Computed values

We ran GGA-PBEsol on Zr<sub>4</sub>TiC<sub>4</sub> in I4/m and found that its D(E) averaged from about 0.2 eV below to about 0.2 eV above E<sub>F</sub> is 0.297 states/eV per atom, its VRH shear modulus G is 138.6 GPa, its VRH-averaged elastic modulus E is 335.3 GPa, its elastic modulus C<sub>11</sub> is 379.3 GPa, its elastic modulus C<sub>12</sub> is 99.31 GPa and its elastic modulus C<sub>13</sub> is 81.04 GPa.
We ran GGA-PBEsol on LiCu<sub>4</sub>In in F-43m and found that its D(E) averaged from about 0.2 eV below to about 0.2 eV above E<sub>F</sub> is 0.435 states/eV per atom.
When A15 V3Pd in Pm-3n is calculated with SCAN+rVV10, the D(E) averaged from about 0.2 eV below to about 0.2 eV above E<sub>F</sub> is 1.442 states/eV per atom.
We ran HSE06 hybrid DFT on CrRu<sub>3</sub> in Pm-3m (+2.4% uniaxial strain parallel to [001]) and found that its D(E) averaged from about 0.2 eV below to about 0.2 eV above E<sub>F</sub> is 0.684 states/eV per atom.
We ran HSE06 hybrid DFT on BiGaAs<sub>2</sub> in R3m (in the unit cell of BiSbAs<sub>2</sub>) and found that its D(E) averaged from about 0.2 eV below to about 0.2 eV above E<sub>F</sub> is 0.107 states/eV per atom.
When Hf<sub>4</sub>O in Pm-3m is calculated with DFT-LDA, the D(E) averaged from about 0.2 eV below to about 0.2 eV above E<sub>F</sub> is 0.732 states/eV per atom.
We ran optB86b-vdW on Y3CoC4 in C2/m and found that its D(E) averaged from about 0.2 eV below to about 0.2 eV above E<sub>F</sub> is 0.285 states/eV per atom.
We ran DFT-LDA on an ultrathin sheet of GeInGaTe<sub>4</sub> and found that its D(E) averaged from about 0.2 eV below to about 0.2 eV above E<sub>F</sub> is 0.312 states/eV per atom.
When Ag<sub>5</sub>Sn in R32 is calculated with AM05, the D(E) averaged from about 0.2 eV below to about 0.2 eV above E<sub>F</sub> is 0.264 states/eV per atom.
When zirconium monotelluride (ZrTe) in F-43m is calculated with r2SCAN meta-GGA, the D(E) averaged from about 0.2 eV below to about 0.2 eV above E<sub>F</sub> is 1.719 states/eV per atom, the mean magnitude of the group velocity on the Fermi surface is 2.462 10⁵ m/s and the ΔE (vs. I41md phase) is 830.5 meV per atom.
We ran HSE12s on ZrVCu<sub>2</sub>Ga<sub>4</sub> in P4mm and found that its D(E) averaged from about 0.2 eV below to about 0.2 eV above E<sub>F</sub> is 0.385 states/eV per atom.
When scandium disilicide (ScSi<sub>2</sub>) in I4/mmm is calculated with HSE06 hybrid DFT, the D(E) averaged from about 0.2 eV below to about 0.2 eV above E<sub>F</sub> is 0.654 states/eV per atom and the mean magnitude of the group velocity on the Fermi surface is 6.637 10⁵ m/s.
We ran BEEF-vdW on Pt5NiZn4 in P4/mmm and found that its D(E) averaged from about 0.2 eV below to about 0.2 eV above E<sub>F</sub> is 0.580 states/eV per atom and its largest local spin magnetic moment μ<sub>spin</sub> is 0.733 μ_B.
When Nb5V2 in I4/mmm (-1.2% biaxial strain in the (001) plane) is calculated with r2SCAN meta-GGA (remark: doubtful: the average over energy may be far from the value at the Fermi level itself, and can even change the other way), the D(E) averaged from about 0.2 eV below to about 0.2 eV above E<sub>F</sub> is 1.443 states/eV per atom.
When VMn<sub>2</sub>Ge in P4/mmm is calculated with TM, the D(E) averaged from about 0.2 eV below to about 0.2 eV above E<sub>F</sub> is 0.516 states/eV per atom, the mean magnitude of the group velocity on the Fermi surface is 2.601 10⁵ m/s, the DOS spin polarization near E<sub>F</sub> is -90.01 % and the largest local spin magnetic moment μ<sub>spin</sub> is 0.740 μ_B.
We ran GGA-PBEsol on L12 Pd<sub>3</sub>Au in Pm-3m (remark: doubtful) and found that its D(E) averaged from about 0.2 eV below to about 0.2 eV above E<sub>F</sub> is 1.351 states/eV per atom.
We ran GGA-PBEsol on Mn3Co4Pt in P-4m2 (remark: doubtful) and found that its D(E) averaged from about 0.2 eV below to about 0.2 eV above E<sub>F</sub> is 1.067 states/eV per atom and its DOS spin polarization near E<sub>F</sub> is -42.08 %.
We ran MS2 on Nb<sub>2</sub>TaMo<sub>6</sub> in C2/m (under uniaxial strain of -4.5% in the [100] direction, other dimensions fixed) and found that its D(E) averaged from about 0.2 eV below to about 0.2 eV above E<sub>F</sub> is 0.490 states/eV per atom.
When Ni<sub>4</sub>SnSb in P4mm (shear strain of +3% between the [001] and [110] directions) is calculated with HSE06 hybrid DFT, the D(E) averaged from about 0.2 eV below to about 0.2 eV above E<sub>F</sub> is 0.444 states/eV per atom, the energy relative to the unstrained structure is -1.814 meV per atom and the shear stress component is -1.313 GPa.
When SrIr<sub>3</sub>Zn<sub>2</sub> in P6/mmm is calculated with r2SCAN meta-GGA, the D(E) averaged from about 0.2 eV below to about 0.2 eV above E<sub>F</sub> is 1.021 states/eV per atom.
When HfTi5Sn2O in Cm is calculated with r2SCAN meta-GGA, the D(E) averaged from about 0.2 eV below to about 0.2 eV above E<sub>F</sub> is 0.821 states/eV per atom.
We ran DFT-LDA on CaAuHg3 in I4mm (on the lattice of CaAuZn3) and found that its D(E) averaged from about 0.2 eV below to about 0.2 eV above E<sub>F</sub> is 0.385 states/eV per atom.
When Ba<sub>2</sub>SrRuO<sub>6</sub> in Fm-3m is calculated with MS-PBEl, the D(E) averaged from about 0.2 eV below to about 0.2 eV above E<sub>F</sub> is 0.515 states/eV per atom, the DOS spin polarization near E<sub>F</sub> is 99.98 % and the largest local spin magnetic moment μ<sub>spin</sub> is 1.368 μ_B.
We ran HISS on MnFeZn4 in Immm (+3.38% shear strain between [100] and [001]) and found that its D(E) averaged from about 0.2 eV below to about 0.2 eV above E<sub>F</sub> is 0.203 states/eV per atom, its DOS spin polarization near E<sub>F</sub> is -24.45 % and its largest local spin magnetic moment μ<sub>spin</sub> is 4.150 μ_B.
When VCu in P4/mmm (in the unit cell of VRh) is calculated with GGA-PBEsol, the D(E) averaged from about 0.2 eV below to about 0.2 eV above E<sub>F</sub> is 1.387 states/eV per atom, the mean magnitude of the group velocity on the Fermi surface is 2.901 10⁵ m/s, the elastic modulus C<sub>11</sub> is 115.7 GPa, the elastic modulus C<sub>12</sub> is 129.3 GPa, the elastic modulus C<sub>13</sub> is 125.8 GPa and the elastic modulus C<sub>33</sub> is 193.8 GPa.
We ran optB86b-vdW on V<sub>6</sub>CrRu in Cmmm (under 5 GPa) and found that its D(E) averaged from about 0.2 eV below to about 0.2 eV above E<sub>F</sub> is 1.049 states/eV per atom.
When LaBi in P4/mmm (on the lattice of LaSb) is calculated with r2SCAN meta-GGA, the D(E) averaged from about 0.2 eV below to about 0.2 eV above E<sub>F</sub> is 0.378 states/eV per atom, the VRH shear modulus G is 13.37 GPa, the VRH-averaged elastic modulus E is 37.70 GPa, the elastic modulus C<sub>11</sub> is 128.0 GPa, the elastic modulus C<sub>12</sub> is 42.61 GPa and the elastic modulus C<sub>13</sub> is 42.98 GPa.
When Hf2NbWC4 in C2/m is calculated with r2SCAN meta-GGA, the D(E) averaged from about 0.2 eV below to about 0.2 eV above E<sub>F</sub> is 0.308 states/eV per atom.
When TaNi in Pnma is calculated with HSE06 hybrid DFT, the D(E) averaged from about 0.2 eV below to about 0.2 eV above E<sub>F</sub> is 0.407 states/eV per atom.
When CaLaAu<sub>2</sub>Pb<sub>2</sub> in P-3m1 is calculated with DFT-LDA, the D(E) averaged from about 0.2 eV below to about 0.2 eV above E<sub>F</sub> is 0.431 states/eV per atom.
When V<sub>3</sub>Cr<sub>5</sub> in P4/mmm is calculated with rSCAN, the D(E) averaged from about 0.2 eV below to about 0.2 eV above E<sub>F</sub> is 0.604 states/eV per atom.
We ran r2SCAN meta-GGA on MgPdAu<sub>6</sub> in I4/mmm ((001) in-plane biaxial strain of -0.8%) and found that its D(E) averaged from about 0.2 eV below to about 0.2 eV above E<sub>F</sub> is 0.286 states/eV per atom and its ⟨σ<sub>∥</sub>⟩ (tension positive) is -0.762 GPa.